First-principles data

* monoclinic ZrO2 (P21/c), W on Zr's site, charge -1, spin 3/2, about C1 symmetry, nucleus: O with 2 Zr at 2.03 to 2.08 Å and 1 W at 2.06 Å, 2.06 Å from the atom with the most spin: r2SCAN on HSE06 geometries ¹⁷O quadrupolar coupling constant CQ -1.37 MHz, net unpaired spin inside the atomic Voronoi polyhedron 0.087 electrons
* HfSiO4 (I41/amd), Si on Hf's site next to Y on Hf's site, charge -2, spin 1/2, about C1 symmetry, nucleus: O with 1 Si at 1.59 Å and 1 Hf at 2.08 Å, 2.72 Å from the atom with the most spin: r2SCAN on HSE06 geometries ¹⁷O quadrupolar coupling constant CQ -2.53 MHz, net unpaired spin inside the atomic Voronoi polyhedron 0.053 electrons